Simulation summary

At the RPBE-D3//r2SCAN+rVV10 level, B2H6 adsorbed on the clean β-Si3N4(0001) surface (coverage 0.67 per nm², intact) (remark: not checked against measurements; the surface is metastable, as it has a lower form; at best metastable, as a reacted form is lower in r2SCAN+rVV10) shows an adsorption energy, negative when adsorption is favourable of -0.72 eV.

At the optB88-vdW//rev-vdW-DF2 level, (CH3)3CNH2 adsorbed on the (111) face of rhodium already covered with 1.9 cyclopentadienyl ligands per square nanometer (1.57 nm² cell) (remark: the same calculation in rev-vdW-DF2 missed its lab check on clean surfaces) shows a surface binding energy of the adsorbate, Eb (negative if bound) of -1.36 eV.

According to optB88-vdW//rev-vdW-DF2, AlH2(CH3) adsorbed on Al-terminated Ni2Al3(10-11) (remark: the same calculation in rev-vdW-DF2 missed its lab check) has a surface binding energy of the adsorbate, Eb (negative if bound) of -2.28 eV and an energy of formation from Al(s), CH4(g) and H2(g) of -0.88 eV.

According to r2SCAN+rVV10//rev-vdW-DF2, Co(acac)3 adsorbed on Co/Si-terminated CoSi(100) precovered with 14.1 Si per nm² (1.56 nm² cell, acac: acetylacetonate) (remark: the same calculation in rev-vdW-DF2 missed its lab check on clean surfaces; the surface itself rearranges; the energy of spin polarization is rev-vdW-DF2's; the slab's lower magnetic state isn't used) has a surface binding energy of the adsorbate, Eb (negative if bound) of -0.86 eV and a ΔE_ads relative to the clean surface (positive = weaker adsorption) of 1.68 eV.

According to HSE06-D3//r2SCAN+rVV10, atomic N adsorbed on zinc-blende ZnS(110), with one H2S for each top Zn, a third of them split into SH and H (coverage 0.82 per nm²) (remark: not checked against measurements; the surface is metastable, as it has a lower form; at best metastable, as a reacted form is lower in r2SCAN+rVV10) has an adsorption energy, negative when adsorption is favourable of -2.03 eV and an adsorption energy relative to ½ N2 of 2.87 eV.

At the RPBE-D3//r2SCAN+rVV10 level, SiMe3(NMe2) adsorbed on bare NiO(100) (coverage 0.73 per nm², intact) (remark: not checked against measurements; no Hubbard U) shows an adsorption energy, negative when adsorption is favourable of -1.36 eV.

According to r2SCAN+rVV10, SiH(NMe2)3 adsorbed on aminated monoclinic HfO2(001), with 3.8 bridging NH2 and 3.8 bridging OH per nm² (coverage 0.95 per nm², intact) (remark: not checked against measurements; the surface is metastable, as it has a lower form) has an adsorption energy, negative when adsorption is favourable of -0.90 eV.

According to RPBE//rev-vdW-DF2, RhF6 on Si-terminated MnP-type RhSi(011) (cell axes b < a < c) pre-covered with 12.6 H/nm² (1.58 nm² cell) (remark: the same calculation in rev-vdW-DF2 missed its lab check on clean surfaces; it may split as it lands) has a surface binding energy of the adsorbate, Eb (negative if bound) of -4.14 eV and a ΔE_ads relative to the clean surface (positive = weaker adsorption) of 1.29 eV.

At the RPBE//rev-vdW-DF2 level, AlCl3 adsorbed on an aluminum-terminated Al3Ta(110) slab precovered with 5.7 iodine atoms per nm² (1.4 nm² cell) (remark: the same calculation in rev-vdW-DF2 missed its lab check on clean surfaces) shows a surface binding energy of the adsorbate, Eb (negative if bound) of -0.15 eV.

At the r2SCAN+rVV10//rev-vdW-DF2 level, Al(CH3)2Cl adsorbed on Al/Ni-terminated NiAl(110) precovered with 3.2 PF3 per nm² (0.94 nm² cell) (remark: the same calculation in rev-vdW-DF2 missed its lab check on clean surfaces; it may split as it lands) shows a surface binding energy of the adsorbate, Eb (negative if bound) of -1.03 eV and a ΔE_ads relative to the clean surface (positive = weaker adsorption) of 0.25 eV.

According to RPBE//rev-vdW-DF2, H2O adsorbed on Ir(111) precovered with hexafluoroacetylacetonate at 1.9 per nm² (1.61 nm² cell, hfac: hexafluoroacetylacetonate) (remark: the same calculation in rev-vdW-DF2 missed its lab check on clean surfaces; the layer rearranges into a higher form than its reference, and a lower one may exist) has a surface binding energy of the adsorbate, Eb (negative if bound) of 0.11 eV.

At the ωB97M-V//r2SCAN+rVV10 level, CO2 adsorbed on a free monolayer of MoS2, with one top S in 16 missing (coverage 0.72 per nm², intact) (remark: not checked against measurements) shows an adsorption energy, negative when adsorption is favourable of -0.23 eV.